{"formula": "VW2Si6", "sg": "Fmmm", "case": "(001) surface, 20.4 Å film", "xc": "SevenNet-0 (machine-learned potential)", "surface energy per unit area [J/m2]": 1.3}